- Zr₆CrN₇ [R3̄m]: r²SCAN+rVV10 DOS within ~0.4 eV of EF 0.294 states/eV per atom, DOS spin polarization near EF -5.40 %, max. atomic spin moment ms 2.399 Bohr magnetons